DFT results

MACE-MPA-0 (machine-learned potential) run on trigonal Ru3PtNi3Ge4 [P3m1] (remark: without LO-TO splitting) finished: highest Γ-point phonon frequency = 272 cm^-1
PET-OMat-S (machine-learned potential) run on ReO3-type WO3, under biaxial strain of -0.75% in the (001) plane (remark: without LO-TO splitting) finished: highest Γ-point phonon frequency = 674 cm^-1